First-principles data

compound  space group  functional  mass density [g/cm3]  energy relative to the most stable decomposition products [meV atom⁻¹]  cohesive energy [eV per atom]
BeZn$_{2}$MgTe$_{4}$  No. 7  r2SCAN  4.96  27  2.83